First-principles data

Calculations on ordered Mg$_{0.5}$Zn$_{0.5}$Te (space group P-4m2, No. 115) (+1% equibiaxial strain in (100)) with AM05 yield a volume of 32.0 Å³/atom.
With r²SCAN, we obtain for Al1 Ni1 Pt1 Ti1 (space group F-43m, No. 216) a formation energy of -0.85 eV/atom.
Calculations on Ca2 Hf1 P1 Sb3 Zr1 (space group Pm, No. 6) with LAK (remark: doubtful: it includes the strain energy of another functional's geometry) yield a formation energy of -0.88 eV/atom.
With r²SCAN, we obtain for Ca1 La1 Si4 (space group I-4m2, No. 119) (lattice parameters set to SrCaSi$_{4}$ values) a phonon-limited resistivity at 300 K of 34.3 μΩ cm.
Calculations on magnesium selenide (MgSe) (space group P4$_{2}$/mnm, No. 136) (applied [001]–[110] shear of +3.38%) with GGA-PBEsol yield an energy relative to the unstrained cell of 1.218 meV/atom and a shear stress of 0.428 GPa.
With r²SCAN, we obtain for Ni2 P2 Zr1 (space group I4/mmm, No. 139) a phonon-limited resistivity at 300 K of 42.0 μΩ cm.
With r²SCAN, we obtain for SrCuSi (space group P-6m2) (on the lattice of SrGaSi) a density of states within about 0.2 eV of the Fermi level of 0.580 states/eV per atom, a mean Fermi velocity of 5.103 10⁵ m/s, a Drude plasma energy (mean over directions) of 4.733 eV, a Drude plasma energy (in the basal plane) of 5.638 eV, a Drude plasma energy (along c) of 1.900 eV and a resistivity times mean free path, ρλ (mean over directions) of 14.97 10⁻¹⁶ Ω m².
With PET-OMat-S (machine-learned potential), we obtain for Cd5Hg2S6Se (space group Imm2) (-1% uniaxial strain along [100]) a volume of 26.8 Å³/atom.
Calculations on H2 Rb1 Sn1 (space group C2, No. 5) with r²SCAN yield a mean distance from the Sn site to its 2 nearest neighbours of 1.799 Å.
Calculations on Br3 Rb1 V1 (space group P6$_{3}$/mmc, No. 194) with r²SCAN (remark: not the ground state) yield a formation energy of -1.70 eV/atom.
Calculations on stannite-type Cu$_{2}$MnGeSe$_{4}$ with r²SCAN yield a formation energy of -0.46 eV/atom.
Calculations on Bi1 Li1 Rb2 (space group Cmcm, No. 63) with vdW-DF-C09 (remark: without LO-TO splitting) yield a highest zone-center phonon frequency of 431 cm-1.
With HISS, we obtain for Ba3 O9 Sr1 Ta2 (space group P-3m1, No. 164) (+2.4% equibiaxial strain in (10-10)) (remark: without LO-TO splitting) a highest zone-center phonon frequency of 857 cm-1.
With r²SCAN, we obtain for C1 Ge4 Sn3 (space group P3m1, No. 156) (under uniaxial strain of +1% in the [0001] direction) a lowest optical phonon at the zone centre (negative if imaginary) of 36.66 cm⁻¹.
Calculations on barium oxide (BaO) (space group P6$_{3}$/mmc, No. 194) (at 2 GPa) with rigid-ion Morse (force field) yield a volume of 24.8 Å³/atom.
Calculations on N3 Y2 Zr1 (space group I4/mmm, No. 139) with r²SCAN yield a volume of 13.7 Å³/atom.
Calculations on infinite-layer SrCuO2 (space group P4/mmm) (+3.6% uniaxial strain along [110], other dimensions held) with r²SCAN yield a density of states within about 0.2 eV of the Fermi level of 0.184 states/eV per atom, a mean Fermi velocity of 6.652 10⁵ m/s, a Drude plasma energy (mean over directions) of 4.023 eV, a resistivity times mean free path, ρλ (mean over directions) of 20.84 10⁻¹⁶ Ω m², an energy relative to the unstrained cell of 15.19 meV/atom and a uniaxial stress, positive in tension of 10.00 GPa.
Calculations on Ni2 Si2 Zn1 (space group I4/mmm, No. 139) with GGA-PBEsol yield a formation energy of -0.17 eV/atom.
Calculations on In5 Sn1 (space group Cmmm, No. 65) with r²SCAN yield a lattice constant a of 4.889 Å, a lattice constant b of 14.87 Å, a lattice constant c of 4.373 Å, a density of 7.240 g/cm³ and a mean distance to the nearest neighbour of 3.280 Å.
Calculations on Al3 Hf1 Ni4 (space group P4/mmm, No. 123) with r²SCAN yield a formation energy of -0.61 eV/atom.
With HSE, we obtain for In1 Sr1 Zn2 (space group F-43m, No. 216) (lattice parameters set to SrMg$_{2}$In values) (remark: without LO-TO splitting) a highest zone-center phonon frequency of 127 cm-1.
With PET-OMat-S (machine-learned potential), we obtain for Cu2 Mg1 Si1 Te4 (space group I-42m, No. 121) an elastic constant C44 of 28.21 GPa, a Poisson's ratio (Hill average) of 0.321, a longitudinal speed of sound in a polycrystal of 3.831 km/s, a transverse speed of sound in a polycrystal of 1.968 km/s and an elastic Debye temperature of 215.2 K.
With r²SCAN, we obtain for Hf1 Mo1 Si1 (space group Ima2, No. 46) a density of 10.28 g/cm³, a mean distance to the nearest neighbour of 2.607 Å, a lattice constant a of 5.080 Å, a lattice constant b of 6.267 Å, a lattice constant c of 6.141 Å and a mean distance from the Mo site to its 4 nearest neighbours of 2.613 Å.
With HSE, we obtain for Ga4AlSb5 (space group Imm2) a calculated smallest direct gap of 0.994 eV. In experiments on Al0.2Ga0.8Sb (alloy, F-43m), the band gap is 0.94 eV (300 K, cast ingot, p-type 8.6e17 to 2.8e18 cm-3, optical).